Q: What does r²SCAN+rVV10 give for one Ag atom on free-standing graphene with a V$_1$ defect (single C vacancy) (remark: this method missed its lab check)?
A: The binding energy at the global-minimum site with respect to the free atom, positive if bound is 2.04 eV, the transition-state energy for penetration relative to the free atom is 0.90 eV, the energy of the Ag atom at its global minimum site, bulk Ag as reference is 1.13 eV, the E$_{TS}$ for penetration vs. bulk Ag is 4.07 eV, the relative energy of the deepest site (zero: adatom on pristine sheet) is -1.76 eV and the saddle-point energy for permeation through the sheet, relative to an adatom on the pristine sheet is 1.18 eV.

Q: What does DD-PBE0 on HSE06 geometries give for the point defect Zr$_\text{Al}$ in α-Al$_2$O$_3$ [No. 167] (charge 0, spin 1/2, about C1 symmetry, nucleus: O with 3 Al at 1.80 to 1.95 Å and 1 Zr at 2.07 Å, 2.07 Å from the atom with the most spin)?
A: The a$_{iso}$(¹⁷O) is -1.39 MHz, the ¹⁷O axial hyperfine parameter b with A∥ = a + 2b is -6.27 MHz, the ¹⁷O nuclear quadrupole coupling e²Qq/h is 2.31 MHz and the integrated spin magnetization in the atom's Voronoi volume is 0.067 electrons.

Q: What does r2SCAN give for an O atom (bonded to 1 In, 1 Ga and 2 Zn; 3.29 Å from the defect) at an O vacancy holding one H (charge -1; as H on metal; the missing O was bonded to 1 In, 1 Ga and 2 Zn; nearest metals Ga at 1.2 Å, Ga at 1.7 Å, Ga at 2.8 Å, Zn at 3.0 Å and In at 3.3 Å) in a-InGaZnO$_4$ obtained at a quenching rate of 3 K ps⁻¹ (remark: such values missed their lab check; a learned potential made the glass; it may ionize in a larger cell; metals trap two of the electrons, and in HSE06 such forms are almost never as stable as charge +1; the sign means little, as η is near 1)?
A: The nuclear quadrupole coupling constant C_Q of ¹⁷O is 3.12 MHz and the η$_Q$ is 0.99.

Q: What does PBE0-D3(BJ) give for gaseous AlMe2?
A: The d(Al-C), centre to ligand is 1.969 Å, the IAO atomic charge at the Al center is 0.76 e and the net Bader charge on the Al center is 1.49 e.

Task: estimate the HSE06 ΔSCF on r²SCAN+rVV10 geometries result for an N atom (in C6H18HfN3; bonded to 2 C and Hf, and to Hf of the surface) of the adsorbed product of the step O-H* + Hf(NMe2)4 → O-Hf(NMe2)3* + HNMe2 on hydroxylated m-HfO$_2$(001) slab with 7.6 bridge-bonded OH per nm² of surface (adsorbed at a surface density of 0.95 × 10¹⁴ per cm²) (remark: its lab check passed, but had no case like this; the product may have lower forms).
Answer: binding energy E$_b$ of the nitrogen 1s level with respect to the vacuum level of the surface without adsorbates (calibrated to one measured line) 403.07 eV

Task: estimate the PBEsol ΔSCF on r²SCAN geometries result for the point defect Hf$_\text{Ga}$ in GaN (charge +1, atom: Ga with 4 N at 1.94 to 1.97 Å, 3.3 Å from the defect) (remark: such values missed their lab check, which had only other elements).
Answer: ΔBE(Ga 2p) vs. defect-free bulk 0.45 eV

Task: estimate the transition-state theory on RPBE//r²SCAN+rVV10 result for the etch step (*Ge)GeF3 + HF(g) → *GeH + GeF4(g) (HF breaking the last Ge-Ge back bond; once the site has reacted with 2 HF) on H-terminated Ge(111) (one H per surface Ge atom) (A$_{cell}$ = 1.25 nm²) (remark: r2SCAN+rVV10 missed its lab check on barriers; a barrierless path may exist; other bonds change too).
Answer: log10 of the reaction rate per free site in s⁻¹ from the gas phase at 1 Torr and 25 °C -31.3, log10 of the reaction rate per free site in s⁻¹ from the gas phase at 1 Torr and 250 °C -16.7 and log10 of the reaction rate per free site in s⁻¹ from the gas phase at 1 Torr and 600 °C -8.8

Task: estimate the ωB97M-V/C-PCM//B3LYP-D4 result for the reaction of liquid water with Si(GeH$_3$)(SiH$_3$)$_2$-H (a cluster model of SiGe) that breaks the Si-H bond (in neat water with 3 additional explicit waters, associative route) (remark: this method missed its lab check; the change with temperature is unreliable).
Answer: log10 of the Eyring rate constant per bond (s⁻¹) in pure water at 80 °C -10.5 and log10 of the Eyring rate constant per bond (s⁻¹) in pure water at 160 °C -7.8

Q: What does ωB97M-V//ωB97X-D3(BJ) give for the gas-phase dissociative electron attachment e⁻ + TeHPh → TePh⁻ + H (remark: not checked against measurements)?
A: The thermochemical threshold E$_{th}$(0 K) is 0.57 eV.

Task: estimate the rev-vdW-DF2 result for a vacancy of Sn beside a vacancy of S in free-standing monolayer 1T-SnS2 (remark: one charge is never the lowest in HSE06 (negative U); such values missed their lab check).
Answer: (+2/+1) charge transition level above the VBM 0.40 eV, (+2/+1) charge transition level below the CBM 1.08 eV, (+2/+1) charge transition level relative to the vacuum level -6.54 eV, (+1/0) charge transition level above the VBM 0.65 eV, (+1/0) charge transition level below the CBM 0.84 eV and (+1/0) charge transition level relative to the vacuum level -6.30 eV

Q: What does r²SCAN ΔSCF on r²SCAN+rVV10 geometries give for a C atom (bonded to 4 C) of intact adsorbed dicobalt hexacarbonyl tert-butylacetylene on (111) surface of iridium with 25% of its fcc hollows occupied by oxygen in a 2×2 superstructure (adsorbed at a surface density of 0.98 × 10¹⁴ per cm²) (remark: not checked against measurements; at best metastable, as a reacted form is lower)?
A: The core-level C 1s binding-energy shift (relative to C bonded to 4 C in gaseous CCTBA, after adding the adsorbate-free surface's work function) is -0.46 eV, the initial-state part of the C 1s shift (relative to C bonded to 4 C in gaseous CCTBA, after adding the adsorbate-free surface's work function) is 0.96 eV and the final-state (screening) part of the C 1s shift (relative to C bonded to 4 C in gaseous CCTBA, after adding the adsorbate-free surface's work function) is -1.42 eV.

Q: What does ωB97X-D3(BJ) give for the gas-phase silylation CuI + Si2H6 → Cu(SiH3) + SiH3I?
A: The entropy change of the reaction at 298 K and 1 bar is 6.4 J/(mol K) and the zero-point vibrational energy contribution to the heat of reaction is -0.1 kJ/mol.